First-principles data

With rev-vdW-DF2, we obtain for the dissociation of adsorbed MoI3 into adsorbed MoI2 and I on Mo(321) (remark: this method missed its lab check; a bond is so stretched that an adsorbate may be little more than its pieces) a transition-state energy relative to the adsorbed reactant of 0.05 eV.
Calculations on the dissociation of adsorbed CH3CHC into adsorbed CH2CHC and H on Ru(0001) with RPBE//rev-vdW-DF2 yield a transition-state energy relative to the adsorbed reactant of 0.88 eV.
Calculations on the dissociation of adsorbed CFO into adsorbed CF and O on Cu(111) with r2SCAN+rVV10//rev-vdW-DF2 (remark: the same calculation in rev-vdW-DF2 missed its lab check) yield a transition-state energy relative to the adsorbed reactant of 2.08 eV.
With optB88-vdW//rev-vdW-DF2, we obtain for the dissociation of adsorbed SiHCl3 into adsorbed SiHCl2 and Cl on Rh(111) (remark: the same calculation in rev-vdW-DF2 missed its lab check; it probably has a faster way to split) a transition-state energy relative to the adsorbed reactant of 0.38 eV and an energy of the activated complex relative to the reactant in the gas phase of -0.26 eV.
Calculations on the formation of SiHF2* and an adsorbed hydrogen atom from SiH2F2* on silicon-terminated C49-type TiSi2(021) (Miller indices for a < c < b) with RPBE//rev-vdW-DF2 (remark: the reactant is unbound in this method, so this means little) yield a transition-state energy relative to the adsorbed reactant of 0.16 eV.
Calculations on the step c-[CH2CH2CH2CHCHCH](ad) → chd(ad) + H(ad) on the (211) facet of Ir (chd: 1,3-cyclohexadiene) with RPBE//rev-vdW-DF2 yield a transition-state energy relative to the adsorbed reactant of 0.54 eV.
With RPBE//rev-vdW-DF2, we obtain for the reaction ScHBr2* → ScBr2* + H* on Al/Sc-terminated Al3Sc(111) a transition-state energy relative to the adsorbed reactant of 0.14 eV.
Calculations on the reaction MoOBr4* → MoOBr3* + Br* on Mo/Si-terminated tetragonal MoSi2(110) with optB88-vdW//rev-vdW-DF2 (remark: the same calculation in rev-vdW-DF2 missed its lab check; the barrier may be too low, as DFT didn't follow the whole path) yield a transition-state energy relative to the adsorbed reactant of 0.36 eV and an energy of the activated complex relative to the reactant in the gas phase of -5.16 eV.
With optB88-vdW//rev-vdW-DF2, we obtain for the reaction Co(CH3C(CH2)CH3)Cl* → CoCl* + CH3C(CH2)CH3* on Al/Co-terminated CoAl(110) (remark: the same calculation in rev-vdW-DF2 missed its lab check; the saddle has no imaginary mode on a rigid slab; the program warned about an electronic state) a transition-state energy relative to the adsorbed reactant of 0.74 eV.
Calculations on the elementary step SiFN(CH3)2* → N(CH3)2* + SiF* on NiSi(111) with mixed Ni/Si termination with rev-vdW-DF2 (remark: this method missed its lab check; the surface itself rearranges) yield a transition-state energy relative to the adsorbed reactant of 0.57 eV.
With RPBE//rev-vdW-DF2, we obtain for the reaction cyclo[CCCHCHCH]* → CCHCHCHC* on Ru/Si-terminated CsCl-type RuSi(110) a transition-state energy relative to the adsorbed reactant of 0.95 eV.
With rev-vdW-DF2, we obtain for the reaction MoO(H2O)(NH2)* → MoO(NH2)* + H2O* on Mo/N-terminated β-Mo2N(001) (remark: this method missed its lab check; the saddle is mainly another motion than the bond's breaking) a transition-state energy relative to the adsorbed reactant of 0.36 eV.
Calculations on the reaction HN(CH3)2* → N(CH3)2* + H* on Si-terminated tetragonal WSi2(112) with optB88-vdW//rev-vdW-DF2 (remark: the same calculation in rev-vdW-DF2 missed its lab check) yield a transition-state energy relative to the adsorbed reactant of 0.98 eV and an energy of the activated complex relative to the reactant in the gas phase of -0.47 eV.
With optB88-vdW//rev-vdW-DF2, we obtain for OSiO* → SiO* + O* on Co/Si-terminated CoSi(100) (remark: the same calculation in rev-vdW-DF2 missed its lab check) a transition-state energy relative to the adsorbed reactant of 0.91 eV.
Calculations on the reaction AlH2(N(CH3)2)* → AlH(N(CH3)2)* + H* on Al-terminated Al3Ta(110) with rev-vdW-DF2 (remark: this method missed its lab check; the top lies below the separated reactants or products) yield a transition-state energy relative to the adsorbed reactant of 0.49 eV and an energy of the activated complex relative to the reactant in the gas phase of -1.97 eV.
With optB88-vdW//rev-vdW-DF2, we obtain for *SiH3Br → *SiH2Br + *H on Mo5Si3(110) (Si-terminated) (remark: the same calculation in rev-vdW-DF2 missed its lab check; the barrier may be too low, as DFT didn't follow the whole path; it probably has a faster way to split) a transition-state energy relative to the adsorbed reactant of 0.00 eV and an energy of the activated complex relative to the reactant in the gas phase of -1.23 eV.
With optB88-vdW//rev-vdW-DF2, we obtain for the reaction cyclo[CCCH2CHCHCHCHCH]* → cyclo[CCCH2CHCHCCHCH]* + H* on Al/Ir-terminated IrAl(110) (remark: the same calculation in rev-vdW-DF2 missed its lab check) a transition-state energy relative to the adsorbed reactant of 1.51 eV.
With optB88-vdW//rev-vdW-DF2, we obtain for MoO* → Mo* + O* on Si-terminated Mo3Si(110) (remark: the same calculation in rev-vdW-DF2 missed its lab check; the saddle has no imaginary mode on a rigid slab) a transition-state energy relative to the adsorbed reactant of 0.92 eV.
With rev-vdW-DF2, we obtain for the reaction Ta(NH2)Cl3* → Ta(HCl)(NH)Cl2* on N-terminated ε-TaN(10-11) (remark: this method missed its lab check) a transition-state energy relative to the adsorbed reactant of 1.86 eV.
Calculations on the reaction CH4* → CH3* + H* on Si-terminated CoSi2(111) with optB88-vdW//rev-vdW-DF2 (remark: the same calculation in rev-vdW-DF2 missed its lab check; the barrier may be too low, as DFT didn't follow the whole path) yield a transition-state energy relative to the adsorbed reactant of 1.40 eV and an energy of the activated complex relative to the reactant in the gas phase of 1.24 eV.
With optB88-vdW//rev-vdW-DF2, we obtain for SiClCH3* → CH3* + SiCl* on Ni-terminated δ-Ni2Si(100) (b < a < c) (remark: the same calculation in rev-vdW-DF2 missed its lab check) a transition-state energy relative to the adsorbed reactant of 0.83 eV.
With optB88-vdW//rev-vdW-DF2, we obtain for hydrogen transfer from adsorbed SiHN(C(CH3)(NCH3))(CH3) to the Si-terminated (111) face of NiSi2 (forming SiN(C(CH3)(NCH3))(CH3)* + H*) (remark: the same calculation in rev-vdW-DF2 missed its lab check) a transition-state energy relative to the adsorbed reactant of 0.51 eV.